Simulation summary

1. m-HfO2 (110) slab in vacuum (P21/c, 12 cation layers), no adsorbates: one-shot HSE06 on r2SCAN+rVV10 orbitals and geometries (remark: not checked against measurements) surface energy (mean of both faces) 1.52 J/m2, energy relative to the bulk monoclinic (P21/c) phase 298.7 meV per cation
2. unsupported (111) nanosheet comprising 10 cationic layers of orthorhombic Pca21-ZrO2, c as polar axis, F⁻ bound to the positive polar surface and F on O sites of the negative one, areal density 1 per 46 Å² each: one-shot HSE06 on r2SCAN+rVV10 orbitals and geometries (remark: not checked against measurements) surface energy (mean of both faces, relative to the crystal and free HF and H2O at 0 K) 0.74 J/m2, energy relative to the bulk monoclinic (P21/c) phase and free HF and H2O at 0 K 167.4 meV per cation, energy of the crystal that it was cut from relative to the bulk monoclinic (P21/c) phase 62.4 meV per cation, energy change from the bare film (per pair of charges put on the faces, taking up HF and giving off H2O, negative if favorable) -3.638 eV, change in ionisation energy from the bare film (from the bulk band edge, mean of both faces) -0.14 eV
3. m-Hf0.5Zr0.5O2 (001) slab in vacuum (P21/c, 4 cation layers), Hf and Zr on alternating planes, each surface covered with 2 H2O per 27 Å² cell: PBEsol on r2SCAN+rVV10 geometries (remark: the same calculation in r2SCAN+rVV10 missed its lab check) surface energy (mean of both faces, relative to the crystal and free H2O at 0 K) -0.14 J/m2, energy change from the bare film (per H2O taken up, negative if favorable) -1.441 eV